DFT results

Crystal; Symmetry; Case; expt.; Theory; Remark; Calculated Eg [eV]
Ba2BiSbO6; R-3; -; -; LDA; -; 1.9
cubic InN; -; -1% uniaxial deformation along [110]; unstrained InN (zincblende, F-43m): band gap = 0.61 eV (direct); LDA; -; 0.0
Ag₂Au₂Ca₂Si₃Ge; C2; -; -; HSE; -; 0.0
Ga₄B₂N₄AsP; Cm; -; -; HSEsol; -; 1.8
IrSF; P3m1; -; -; vdW-DF-C09; -; 1.0
Mo₅Sc; C2/m; under biaxial strain of -0.75% in the (001) plane; -; HSEsol; -; 0.0
Li2AlGaI8; C2; -1.5% uniaxial strain along [001]; -; r²SCAN; -; 3.1
Ni3Si; Fm-3m; -; Ni3Si (Pm-3m): band gap = 0 eV (metallic, no gap); r²SCAN+rVV10; -; 0.0
PbGe₃Te₈; P422; -; -; HSE; -; 0.0
Bi₂Ge₂O₇; C2/m; pressurized to 12 GPa; -; HLE16; -; 3.2
MgSe; P4₂/mnm; -; MgSe (zinc blende, F-43m): band gap = 4.05 eV (300 K); HISS; -; 4.1
V₂MgO₆; C2/m; -; -; GW (G₀W₀@HSE06); doubtful: a label or description may not fit the structure that was computed; 5.4